r2SCAN+rVV10 gives adsorbed PF3 on alpha-cristobalite SiO2(101), 4.9 single SiOH/nm² (not dissociated, surface concentration 0.61E14 cm-2) a deformation energy of the surface of 0.03 eV, a deformation energy of the adsorbate of 0.01 eV, an interaction energy of the deformed adsorbate and surface of -0.37 eV, a nonlocal dispersion term of the adsorption energy of -0.14 eV, a zero-point energy change on adsorption of 0.02 eV and a highest harmonic wavenumber of the adsorbate of 864 cm-1.

r2SCAN+rVV10 predicts that SiMe3F adsorbed on bare cubic TaN(100), distorted (not dissociated, surface concentration 0.65E14 cm-2) (remark: the thin slab distorts; the surface is metastable, as it has a lower form; at best metastable, as a reacted form is lower in r2SCAN+rVV10) has a deformation energy of the surface of 0.04 eV, a deformation energy of the adsorbate of 0.06 eV, an interaction energy of the deformed adsorbate and surface of -1.03 eV and a nonlocal dispersion term of the adsorption energy of -0.43 eV.

r2SCAN+rVV10 gives Pt(MeCp)Me3 adsorbed on β-Si3N4(0001) with 6.0 OH and 6.0 NH per nm² (not dissociated, surface concentration 0.67E14 cm-2) (remark: the surface is metastable, as it has a lower form) a deformation energy of the surface of 0.16 eV, a deformation energy of the adsorbate of 0.06 eV, an interaction energy of the deformed adsorbate and surface of -0.87 eV and a nonlocal dispersion term of the adsorption energy of -0.46 eV.

r2SCAN+rVV10 predicts that Ge(OMe)4 adsorbed on hydroxylated α-Al2O3(0001), with 15.3 bridging OH per nm² (not dissociated, surface concentration 0.73E14 cm-2) has a deformation energy of the surface of 0.09 eV, a deformation energy of the adsorbate of 0.13 eV, an interaction energy of the deformed adsorbate and surface of -1.23 eV and a nonlocal dispersion term of the adsorption energy of -0.50 eV.

r2SCAN+rVV10 predicts that NH3 on an initially clean (010) face of NiSi, orthorhombic Pnma cell, shortest axis b (not dissociated, surface concentration 0.89E14 cm-2) (remark: the thin slab distorts; the surface is metastable, as it has a lower form) has a deformation energy of the surface of 0.04 eV, a deformation energy of the adsorbate of 0.02 eV, an interaction energy of the deformed adsorbate and surface of -1.37 eV, a nonlocal dispersion term of the adsorption energy of -0.17 eV, a zero-point energy change on adsorption of 0.12 eV and a highest harmonic wavenumber of the adsorbate of 3501 cm-1.

r2SCAN+rVV10 predicts that CH2F2 adsorbate on Si(111) with a complete Si–H termination layer (not dissociated, surface concentration 0.87E14 cm-2) has a deformation energy of the surface of 0.00 eV, a deformation energy of the adsorbate of 0.00 eV, an interaction energy of the deformed adsorbate and surface of -0.14 eV, a nonlocal dispersion term of the adsorption energy of -0.10 eV, a zero-point energy change on adsorption of 0.01 eV and a highest harmonic wavenumber of the adsorbate of 3100 cm-1.

r2SCAN+rVV10 predicts that HCl adsorbed on Mo(110), with half a layer of O in threefold hollows (2×1) (coverage 0.89 per nm², intact) (remark: at best metastable, as a reacted form is lower in r2SCAN+rVV10) has a deformation energy of the surface of 0.06 eV, a deformation energy of the adsorbate of 0.01 eV, an interaction energy of the deformed adsorbate and surface of -0.49 eV, a nonlocal dispersion term of the adsorption energy of -0.19 eV, a zero-point energy change on adsorption of 0.05 eV and a highest harmonic wavenumber of the adsorbate of 2592 cm-1.

r2SCAN+rVV10 predicts that AlMeCl2 adsorbed on Ru(0001), with a full layer of H in fcc hollows (coverage 0.99 per nm², intact) has a deformation energy of the surface of 0.08 eV, a deformation energy of the adsorbate of 0.38 eV, an interaction energy of the deformed adsorbate and surface of -1.08 eV and a nonlocal dispersion term of the adsorption energy of -0.45 eV.

r2SCAN+rVV10 predicts that TiCl4 adsorbed on bare tetragonal SrTiO3(001) with TiO2 termination (not dissociated, surface concentration 0.83E14 cm-2) (remark: partly dissociated, with a bond stretched by over 18%; the real surface's reconstruction is left out; at best metastable, as a reacted form is lower in r2SCAN+rVV10; a bond of the surface opens) has a deformation energy of the surface of 5.10 eV, a deformation energy of the adsorbate of 4.81 eV, an interaction energy of the deformed adsorbate and surface of -13.09 eV, a nonlocal dispersion term of the adsorption energy of -0.49 eV, a zero-point energy change on adsorption of 0.04 eV and a highest harmonic wavenumber of the adsorbate of 772 cm-1.

r2SCAN+rVV10 predicts that imidazole adsorbed on bare TiN(100) (not dissociated, surface concentration 0.86E14 cm-2) has a deformation energy of the surface of 0.09 eV, a deformation energy of the adsorbate of 0.03 eV, an interaction energy of the deformed adsorbate and surface of -1.26 eV and a nonlocal dispersion term of the adsorption energy of -0.31 eV.

r2SCAN+rVV10 predicts that PH3 adsorbed on bare α-MoO3(010) (coverage 0.77 per nm², intact) has a deformation energy of the surface of 3.13 eV, a deformation energy of the adsorbate of 0.31 eV, an interaction energy of the deformed adsorbate and surface of -4.36 eV, a nonlocal dispersion term of the adsorption energy of -0.18 eV, a zero-point energy change on adsorption of 0.19 eV and a highest harmonic wavenumber of the adsorbate of 2516 cm-1.

r2SCAN+rVV10 predicts that clean NiAl(110) with adsorbed NH (not dissociated, surface concentration 1.08E14 cm-2) has a deformation energy of the surface of 0.16 eV, a deformation energy of the adsorbate of 0.02 eV, an interaction energy of the deformed adsorbate and surface of -4.94 eV, a nonlocal dispersion term of the adsorption energy of -0.11 eV, a zero-point energy change on adsorption of 0.19 eV and a highest harmonic wavenumber of the adsorbate of 3516 cm-1.